{"compound": "diamond cubic Si", "system": "(B(Si) + Coᵢ) complex, charge 0, spin 1, about C3v symmetry, nucleus: Si with 1 B at 2.09 Å and 3 Si at 2.39 Å, 4.26 Å from the atom with the most spin", "method": "r2SCAN on HSE06 geometries", "net spin on the atom (in its Voronoi cell) [electrons]": -0.002}
{"compound": "4H-SiC", "space_group": "P63mc", "system": "P on Si's site next to interstitial C, 4H polytype, charge 0, spin 1/2, on the hexagonal site of Si, about Cs symmetry, nucleus: C with 1 C at 1.40 Å, 1 P at 1.67 Å and 2 Si at 1.99 to 2.21 Å, part of the defect and with the most spin", "method": "r2SCAN on HSE06 geometries", "net spin on the atom (in its Voronoi cell) [electrons]": 0.483}
{"compound": "monoclinic HfO₂", "space_group": "P2₁/c", "system": "(N(O) + N(O)) complex, charge +1, spin 1/2, on the O site with 3 Hf at a mean 2.08 Å and the O site with 3 Hf at a mean 2.08 Å, about C1 symmetry, nucleus: Hf with 6 O at 2.04 to 2.26 Å and 1 N at 2.19 Å, 3.04 Å from the atom with the most spin", "method": "HSE06", "net spin on the atom (in its Voronoi cell) [electrons]": 0.036, "net s spin on the atom (in its PAW sphere) [electrons]": 0.002, "net p spin on the atom (in its PAW sphere) [electrons]": 0.004, "net d spin on the atom (in its PAW sphere) [electrons]": 0.031}
{"compound": "β-Si₃N₄", "system": "Taᵢ defect, charge -2, spin 1/2, about C1 symmetry, nucleus: Ta with 5 N at 2.39 to 2.69 Å and 3 Si at 2.46 to 2.70 Å, part of the defect and with the most spin", "method": "DD-PBE0 on HSE06 geometries", "remark": "a lower, rearranged state exists", "net spin on the atom (in its Voronoi cell) [electrons]": 0.782}
{"compound": "α-quartz SiO₂", "system": "Ga(Si) defect, charge +1, spin 1, about C1 symmetry, nucleus: Si with 4 O at 1.58 to 1.69 Å, 1.69 Å from the atom with the most spin, the lower in isotropic coupling's size of 2 such", "method": "PBEsol on HSE06 geometries", "remark": "HSE06, which gave the structure, may spread the hole too far", "net spin on the atom (in its Voronoi cell) [electrons]": -0.010}